According to DFT-r2SCAN, a Ga atom (bonded to 4 O; 2.82 Å from the defect) at interstitial H (charge +1; as a hydroxyl; nearest metals In at 2.6 Å, In at 2.7 Å, In at 2.8 Å, Ga at 2.8 Å and In at 2.9 Å) in amorphous indium gallium zinc oxide with an atomic ratio of In:Ga:Zn = 3:1:2 (remark: not checked against measurements; a learned potential made the glass; without the cell's charged background, about 0.2 eV higher per unit of positive charge; with the core hole its sign may differ) has a Ga 1s BE shift (initial state only) vs. mean Ga BE of the defect-free film of -0.04 eV and a Ga 1s binding energy shift without final-state effects, relative to the same atom in the absence of the defect of 0.21 eV.